{"compound": "low-density a-InGaZnO4 (ρ = 5.24 g/cm³)", "system": "O atom (bonded to 1 In, 1 Ga and 1 Zn; 3.31 Å from the defect) at an O vacancy (charge 0; the missing O was bonded to 1 In, 1 Ga and 2 Zn; nearest metals Ga at 1.5 Å, In at 1.9 Å, Zn at 2.4 Å, Zn at 2.5 Å and Zn at 3.6 Å)", "method": "r²SCAN", "remark": "not checked against measurements; a learned potential made the glass; with the core hole its sign may differ", "initial-state O 1s core-level shift (CLS) from the mean O binding energy in the defect-free film [eV]": -0.35, "initial-state chemical shift of the O 1s XPS binding energy from the same atom's defect-free value [eV]": -0.21}